First-principles data

1. Sn3Ge8C (Pm): LDA formation energy from the elements 0.25 eV atom⁻¹
2. tetragonal NbMnO4 (I-4m2, no. 119): vdW-DF-C09 V/N 11.9 Å³ per atom